When CoSrBaO$_{3}$ (C2/c, No. 15) is calculated with PBE+U, the average volume per atom is 17 A^3/atom.

We ran PBEsol on MoNiP$_{2}$ (P6$_{3}$/mmc, No. 194) (uniaxial [0001] strain of +1.2%) and found that its average volume per atom is 13 A^3/atom.